First-principles data

HSE06 on r2SCAN geometries run on amorphous In2O3, In atom (bonded to 6 O at 2.11 to 2.37 Å) (the higher in coupling of 2 such), defect-free, quenched sample 3 (remark: such values missed their lab check, which had only other elements; a learned potential made the glass) finished: ¹¹⁵In NMR quadrupolar coupling parameter C_Q = 125 MHz
ωB97X-D3(BJ) run on gas-phase reaction WF6 + SiH(NH2)3 → WHF5 + SiF(NH2)3, second reactant: a molecular model of a hydride on nitride; surface modeled: silicon nitride finished: W–H internuclear separation for the new bond in the first-listed product = 1.71 angstrom, Mayer bond order between the newly bonded W and H atoms in the first product = 0.95, q_W (Hirshfeld, product 1) = 0.91 e, new Si–F bond length in the second product = 1.61 angstrom, Mayer bond order of the new Si-F bond in the second product = 1.09, q(Si) (Hirshfeld, second product) = 0.50 e
DFT (r2SCAN) run on Cl substituting for Ni at the coincidence interface of NiAl(110) with bcc Ta(110), one solute atom per 0.70 nm², with Ta strained 0.1% and 0.1% to fit a 2:3 surface-cell match at 0° rotation (remark: not checked against measurements; an idealized interface, with no sites tried inside the Ta; the solute relaxes over 1 Å off that site) finished: min E_seg vs. substitutional solute in bulk NiAl (E_seg < 0: segregation favored) = -1.71 eV
r2SCAN+rVV10 run on O vacancy near the amorphous HfO2/amorphous In3GaZn2O8 interface, 2.9 Å into the amorphous In3GaZn2O8 from interface 1, total charge 0, reaction: the O vacancy + H2 → 2 H on its cations (remark: one path at one site in one model; not checked against measurements) finished: transition-state energy relative to the isolated neutral site and gas-phase H2 = 1.94 eV, E_FS − E(site⁰) − E(H2, gas) = 0.79 eV
r2SCAN+rVV10 run on otherwise H-terminated 4H-SiC(000-1) with bilayer steps, reaction NH2* → NH* + H* (decomposition of an adsorbed fragment; the group's H moves to a surface Si atom that is two bonds from its site) at two neighbouring atoms of a step's edge (Si-NH2 and bare Si), in-plane supercell area 2.62 nm² finished: change in activation barrier due to zero-point energy = -0.17 eV, zero-point energy correction to the reaction energy = -0.12 eV
DFT-PBEsol run on AuAl (P21/m) (remark: not checked against measurements) finished: (ħω_p,xx)² along a = 26.7 eV², (ħω_p,yy)² along b = 36.3 eV², ħ²ω_p,zz² = 58.3 eV²
unimolecular rate theory on ωB97M-V//PBE0-D3(BJ) run on gaseous Cu(iPr-amd), 10 Pa in 100 Pa of N2, iPr-amd: N,N'-diisopropylacetamidinate (remark: this method missed its lab check on main-group rates; the vapour is mostly oligomers, which may decompose faster; faster routes may be missing) finished: log10 of the total one-step unimolecular decomposition rate by way of monomers in s⁻¹ (100 °C) = -19.2, log10 of the total one-step unimolecular decomposition rate by way of monomers in s⁻¹ (200 °C) = -9.6, log10 of the total one-step unimolecular decomposition rate by way of monomers in s⁻¹ (300 °C) = -4.0, log10 of the total one-step unimolecular decomposition rate by way of monomers in s⁻¹ (400 °C) = -0.7, temperature at which the total one-step unimolecular decomposition rate by way of monomers reaches 0.01 s⁻¹ = 355 °C
r2SCAN+rVV10 run on one iron atom on free-standing graphene with a double vacancy whose 4 edge atoms are replaced by oxygen (remark: this method missed its lab check; a lower state that displaces an atom of the sheet isn't counted) finished: −ΔE_ads at the most stable site, relative to the free atom = 1.87 eV, E_f at the lowest-energy site (μ_Fe = bulk Fe) = 3.02 eV, energy at the most stable site relative to an adatom on the pristine sheet = -1.21 eV
PBE0-D3(BJ) on r2SCAN+rVV10 geometries run on phosphorus-doped oxide (PSG) with 1 P per 8 Si (Si32P4O74 cell), one NO molecule, lowest-energy site in one cell, centered 2.89 Å from the nearest atom of the pristine glass, shortest contact N–O 2.70 Å (remark: not checked against measurements; the glass is a bond-switching model; the search can miss sites where the gas takes an electron or reacts) finished: E(host + dissolved gas) − E(host) − E(free gas) = -0.23 eV
r2SCAN+rVV10 run on amorphous SiO2 with a surface OH density of 4.1 nm⁻², band of the umbrella of CH3 bonded to Si (2 modes per cell) at the reacting site after the step O-H* + O-SiMe2(NMe2)* → (O)2SiMe2* + HNMe2 (earlier: SiMe2(NMe2)2 binds at O-H and loses NMe2 as HNMe2), 1.5 nm² per periodic cell (remark: such values missed their lab check in r2SCAN+rVV10; one small patch, and a learned potential made the glass; the product may have lower forms) finished: minimum harmonic wavenumber among the band's modes = 1275 cm^-1, harmonic vibrational frequency of the band's highest mode = 1285 cm^-1, harmonic vibrational wavenumber for light polarised along the surface normal = 1284 cm^-1, ν̃_harm for in-plane polarised light = 1276 cm^-1
B2GP-PLYP-D3(BJ)//ωB97X-D3(BJ) run on gas-phase dissociative electron attachment e⁻ + SiH2(NHtBu)2 → SiH2(NHtBu)⁻ + NHtBu (remark: not checked against measurements) finished: reaction threshold energy from thermochemistry at 0 K = 3.29 eV
PBEsol ΔSCF on r2SCAN geometries run on β-silicon nitride (P63/m), Pb_{Si}, charge 0, atom: N with 2 Si at 1.69 Å and 1 Pb at 2.04 Å, 2.0 Å from the defect (remark: such values missed their lab check) finished: ΔE_B(N 1s) relative to the same site in the perfect lattice = -0.43 eV, ΔE_B(N 1s) relative to the perfect-crystal N site average = -0.34 eV
rev-vdW-DF2//r2SCAN+rVV10 run on amorphous Al2O3 with 7.2 OH per nm², PH3 adsorbed, 1.11 nm² cell (remark: not checked against measurements; includes a surface proton's move; one patch of a glass that a learned potential made; the slab has a lower form) finished: molecular ΔE_ads (negative for binding) = -0.44 eV
PBEsol on r2SCAN+rVV10 geometries run on rutile-structured TiO2 with Al-for-Ti and F-for-O substitutions (1 and 1, respectively, per 8-f.u. supercell), most stable configuration found, (110)-oriented film coherently strained on SnO2, P1 symmetry, ideal rutile axes with a ≤ b (remark: not checked against measurements) finished: mean Born effective charge Z*_aa of Al = 3.65 e, mean aluminum dynamical effective charge along the b axis = 3.70 e, mean Born effective charge Z*_cc of Al = 3.96 e, mean Born effective charge Z*_aa of Ti = 5.47 e, mean titanium dynamical effective charge along the b axis = 5.32 e, mean Born effective charge Z*_cc of Ti = 5.40 e
hybrid DFT (HSE06) run on interstitial O near the interface of amorphous HfO2 on amorphous InGaZn4O7, 1.2 Å into the amorphous HfO2 from interface 1, bonded to 2 O at charge +2, bonded to 2 Hf + 1 Zn at charge -2 (remark: one site in one model; this method missed its lab check) finished: isotropic O-17 hyperfine coupling constant of the atom with the largest spin density, charge state +1 = -57.7 MHz
HSE06 on r2SCAN geometries run on amorphous In-Ga-Zn oxide (In:Ga:Zn = 2:1:1), Zn atom (bonded to 3 O; to 4 O without the defect; 2.35 Å from the defect) at an O vacancy holding one H (charge -1; as H on metal; the missing O was bonded to 2 In and 2 Zn; nearest metals Zn at 1.5 Å, In at 2.1 Å, In at 2.2 Å, Zn at 2.4 Å and In at 3.4 Å) (remark: such values missed their lab check; a learned potential made the glass; it may ionize in a larger cell; metals trap two of the electrons, and in HSE06 such forms are almost never as stable as charge +1) finished: C_Q(⁶⁷Zn) = 54.7 MHz